Simulation summary

## O interstitial in an Ru(0001)/amorphous Al₂O₃/Ru(0001) stack, 3.6 Å from the outermost electrode plane at interface 1, in a-Al₂O₃, 10.5×10¹³ cm⁻²
LAK results
remark: one site in one model; the defect moves or rebonds away from this site; includes a wider rearrangement of the stack; only its sign was checked against measurements
change in electron barrier height, ΔΦB,n (positive = higher EWF): -0.31 eV